Formula  System  Functional  Remark  Result
reaction Al(CH3)2Cl* → Al(CH3)2* + Cl* on Al-terminated RuAl(100) precovered with 1.9 tmm per nm²  1.07 nm² cell, tmm: trimethylenemethane  harmonic transition-state theory on optB88-vdW//rev-vdW-DF2  the same calculation in rev-vdW-DF2 missed its lab check on clean surfaces' barriers; the barrier may be too high, as the path starts above the reactants' lowest state; the program warned about an electronic state; may be too fast, as any rise to the separated fragments isn't counted  log10 of the forward rate constant in s⁻¹ at 200 °C 3.9; log10 of the forward rate constant in s⁻¹ at 300 °C 5.3; log10 of the forward rate constant in s⁻¹ at 400 °C 6.3; log10 of the reactive sticking coefficient at 300 °C, neglecting site blocking by the layer 0.0
RuCl2(CO)3* + B* → RuCl(CO)3* + BCl* over Ru(0001) at an B precoverage of 23.9 per nm²  surface cell area 1.59 nm²  harmonic transition-state theory on r2SCAN+rVV10//rev-vdW-DF2  the same calculation in rev-vdW-DF2 missed its lab check on clean surfaces' barriers; an adsorbed state may be short-lived; the barrier may be too high, as the path starts above the reactants' lowest state; the surface itself rearranges; the layer rearranges into a higher form than its reference, and a lower one may exist; the search may have missed a lower arrangement of the layer; may be too fast, as any rise to the separated fragments isn't counted  log10 of the forward rate constant in s⁻¹ at 200 °C, per site at unit coverages -9.4; log10 of the forward rate constant in s⁻¹ at 300 °C, per site at unit coverages -5.5; log10 of the forward rate constant in s⁻¹ at 400 °C, per site at unit coverages -2.7
reaction Zr(CH3O)(MeCp)2(CH2)* → Zr(CH3O)(MeCp)2* + CH2* on Si-terminated ZrSi2(021) (axes c < a < b)  -  harmonic transition-state theory on rev-vdW-DF2  this method missed its lab check on barriers  log10 of the forward rate constant in s⁻¹ at 200 °C 5.4; log10 of the forward rate constant in s⁻¹ at 300 °C 6.6; log10 of the forward rate constant in s⁻¹ at 400 °C 7.5; log10(k_rev/s⁻¹) at 300 °C, per site at unit coverages 7.3
reaction Ni(tmeda)(C2H5)Cl* + H* → Ni(tmeda)Cl* + C2H6* on Al-terminated NiAl(100)  tmeda: tetramethylethylenediamine  harmonic transition-state theory on optB88-vdW//rev-vdW-DF2  the same calculation in rev-vdW-DF2 missed its lab check on barriers; a bond is so stretched that an adsorbate may be little more than its pieces; a pose with a barely broken bond is lower; an earlier saddle may be higher  log10 of the forward rate constant in s⁻¹ at 200 °C, per site at unit coverages 13.0; log10 of the forward rate constant in s⁻¹ at 300 °C, per site at unit coverages 13.1; log10 of the forward rate constant in s⁻¹ at 400 °C, per site at unit coverages 13.1
the reaction PF2* → PF* + F* on Pt(111)  -  harmonic transition-state theory on RPBE//rev-vdW-DF2  -  log10 of the forward rate constant in s⁻¹ at 200 °C -0.3; log10 of the forward rate constant in s⁻¹ at 300 °C 2.0; log10 of the forward rate constant in s⁻¹ at 400 °C 3.6; log10(k_rev/s⁻¹) at 300 °C, per site at unit coverages 10.4
the reaction SiH4* → SiH3* + H* on Si-terminated TaSi2(10-12) precovered with 6.5 I per nm²  1.53 nm² cell  harmonic transition-state theory on r2SCAN+rVV10//rev-vdW-DF2  the same calculation in rev-vdW-DF2 missed its lab check on clean surfaces' barriers; the surface itself rearranges; an adsorbed state may be short-lived; the barrier may be far too high, as the path may not begin at the reactant's lowest pose; the layer rearranges into a higher form than its reference, and a lower one may exist; the search may have missed a lower arrangement of the layer; getting through the layer probably has a higher barrier  log10 of the forward rate constant in s⁻¹ at 200 °C -0.1; log10 of the forward rate constant in s⁻¹ at 300 °C 1.6; log10 of the forward rate constant in s⁻¹ at 400 °C 2.8
surface decomposition of Rh(CO)* to Rh* + CO* over Rh(100)  -  harmonic transition-state theory on RPBE//rev-vdW-DF2  -  log10 of the forward rate constant in s⁻¹ at 200 °C 11.7; log10 of the forward rate constant in s⁻¹ at 300 °C 11.9; log10 of the forward rate constant in s⁻¹ at 400 °C 12.1; log10(k_rev/s⁻¹) at 300 °C, per site at unit coverages 10.0
SiCl4* → SiCl3* + Cl* on CoSi2(111), Si-terminated, 6.3 CH2CHCH2 nm⁻² precoverage  surface cell area 1.12 nm²  harmonic transition-state theory on optB88-vdW//rev-vdW-DF2  the same calculation in rev-vdW-DF2 missed its lab check on clean surfaces' barriers; the surface itself rearranges; the barrier may be too high, as the path starts above the reactants' lowest state; the layer rearranges into a higher form than its reference, and a lower one may exist; the search may have missed a lower arrangement of the layer; the barrier may be too low, as DFT didn't follow the whole path; may be too fast, as any rise to the separated fragments isn't counted  log10 of the forward rate constant in s⁻¹ at 200 °C -11.6; log10 of the forward rate constant in s⁻¹ at 300 °C -7.3; log10 of the forward rate constant in s⁻¹ at 400 °C -4.3
SiHCl2* → SiCl2* + H* on the Ni/Si-terminated NiSi(010) surface (lattice parameters b < a < c)  -  harmonic transition-state theory on optB88-vdW//rev-vdW-DF2  the same calculation in rev-vdW-DF2 missed its lab check on barriers  log10 of the forward rate constant in s⁻¹ at 200 °C 9.0; log10 of the forward rate constant in s⁻¹ at 300 °C 9.8; log10 of the forward rate constant in s⁻¹ at 400 °C 10.4; log10(k_rev/s⁻¹) at 300 °C, per site at unit coverages 4.2
elementary step CH3CH2I* → C2H5* + I* on CO-covered Mo(110) with 10.7 preadsorbed CO per nm²  surface cell area 1.12 nm²  harmonic transition-state theory on RPBE//rev-vdW-DF2  the reactant is unbound in this method, so this means little  log10 of the forward rate constant in s⁻¹ at 200 °C -1.9; log10 of the forward rate constant in s⁻¹ at 300 °C 0.8; log10 of the forward rate constant in s⁻¹ at 400 °C 2.6
reaction SiH3N(CH3)2* → N(CH3)2* + SiH3* on Si-terminated C54-TiSi2(111) precovered with 3.9 (Cp) per nm²  surface cell area 1.82 nm²  harmonic transition-state theory on optB88-vdW//rev-vdW-DF2  the same calculation in rev-vdW-DF2 missed its lab check on clean surfaces' barriers; it may split as it lands; the layer has a lower arrangement that the search missed; the surface itself rearranges; the layer rearranges into a higher form than its reference, and a lower one may exist; getting through the layer probably has a higher barrier; may be too fast, as any rise to the separated fragments isn't counted  log10 of the forward rate constant in s⁻¹ at 200 °C -2.3; log10 of the forward rate constant in s⁻¹ at 300 °C -0.2; log10 of the forward rate constant in s⁻¹ at 400 °C 1.2
the reaction AlH(CH3)2Cl* → AlH(CH3)Cl* + CH3* on Al/Cu-terminated η2-CuAl(001) (axes b < c < a)  -  harmonic transition-state theory on r2SCAN+rVV10//rev-vdW-DF2  the same calculation in rev-vdW-DF2 missed its lab check on barriers  log10 of the forward rate constant in s⁻¹ at 200 °C 10.2; log10 of the forward rate constant in s⁻¹ at 300 °C 10.4; log10 of the forward rate constant in s⁻¹ at 400 °C 10.5; log10(k_rev/s⁻¹) at 300 °C, per site at unit coverages 7.0
*Mo(NH3)Cl5 → *Mo(HCl)(NH2)Cl4 on β-Mo2N(001) (Mo/N termination)  -  harmonic transition-state theory on rev-vdW-DF2  this method missed its lab check on barriers; only an estimate, as no saddle converged  log10 of the forward rate constant in s⁻¹ at 200 °C -0.6; log10 of the forward rate constant in s⁻¹ at 300 °C 1.9; log10 of the forward rate constant in s⁻¹ at 400 °C 3.6; log10 of the reverse rate coefficient in s⁻¹ at 300 °C 13.1
the reaction Al(CH3CH(CH2)CH3)F* → Al(CH3CH(CH2)CH3)* + F* on Al-terminated D023-ZrAl3(110)  -  harmonic transition-state theory on RPBE//rev-vdW-DF2  -  log10 of the forward rate constant in s⁻¹ at 200 °C 9.8; log10 of the forward rate constant in s⁻¹ at 300 °C 10.4; log10 of the forward rate constant in s⁻¹ at 400 °C 10.8; log10(k_rev/s⁻¹) at 300 °C, per site at unit coverages 11.5
reaction NiCp(NO)* → Ni(cyclo[CCHCHCHCH])(NO)* + H* on Si-terminated NiSi2(111) precovered with 5.2 CH3 per nm²  surface cell area 1.15 nm²  harmonic transition-state theory on RPBE//rev-vdW-DF2  may be too fast, as any rise to the separated fragments isn't counted; the reactant is unbound in this method, so this means little  log10 of the forward rate constant in s⁻¹ at 200 °C 2.3; log10 of the forward rate constant in s⁻¹ at 300 °C 4.5; log10 of the forward rate constant in s⁻¹ at 400 °C 6.1
the reaction Ta((CH3)3CN)(N(CH3)2)N* → Ta((CH3)3CN)N* + N(CH3)2* on N-terminated ε-TaN(10-11)  -  harmonic transition-state theory on optB88-vdW//rev-vdW-DF2  the same calculation in rev-vdW-DF2 missed its lab check on barriers  log10 of the forward rate constant in s⁻¹ at 200 °C 2.9; log10 of the forward rate constant in s⁻¹ at 300 °C 4.6; log10 of the forward rate constant in s⁻¹ at 400 °C 5.8; log10(k_rev/s⁻¹) at 300 °C, per site at unit coverages 5.4